| compound | symmetry | theory | remark | ΔE$_{mix}$ vs. Fm$\bar{3}$m TiFe$_2$Sn and Fm$\bar{3}$m TiFe$_2$C [meV per atom] |
|---|---|---|---|---|
| Ti4Fe8SnC3 | Pm-3m | LDA | doubtful: the cell and its end members may not have kept one structure | 140.0 |